Computed values

| Crystal | System | Theory | Lowest energy found relative to the nearest pair (charge +1, 3.08 Å apart) [eV] | Lowest energy found relative to the nearest pair (charge +1, 3.64 Å apart) [eV] | Lowest energy found relative to the nearest pair (charge +1, 4.37 Å apart) [eV] |
|---|---|---|---|---|---|
| w-AlN | scandium–oxygen defect pair (Sc_Al–O_N) | r2SCAN | 0.49 | 0.35 | 0.33 |